First-principles data

| Formula | Space group | Theory | Electron effective mass [electron masses] |
|---|---|---|---|
| Rb2PbBrI3 | Immm | r²SCAN | 0.21 |
| rhombohedral Ca2IO6Rb | R-3 | r2SCAN+D4 | 0.64 |
| PbTi4O9 | C2 | vdW-DF3-opt2 | 3.31 |
| orthorhombic AlGa2N2P | Imm2 | TASK | 0.21 |
| trigonal Cs2I3K | P-3m1 | r²SCAN | 0.35 |
| trigonal SSe5Zn6 | P3m1 | r²SCAN | 0.14 |
| tetragonal As2Ba2OSr2 | I4/mmm | GGA-PBEsol | 0.17 |
| cubic ordered Mg2Sn0.5Ge0.5O4 | F-43m | LDA | 0.30 |